With PET-OMat-S (machine-learned potential), we obtain for MgY2Se4 [P-6m2] a heat of formation of -1.48 eV/atom. With LAK, we obtain for GeY2O4 [I4/mmm] (remark: doubtful: it includes the strain energy of another functional's geometry) a heat of formation of -2.38 eV/atom. With LDA, we obtain for ScGe2TaO6 [Fm-3m] a heat of formation of -2.30 eV/atom. Calculations on TiV2Ni3 [P-3] with GGA-PBE yield a heat of formation of -0.20 eV/atom.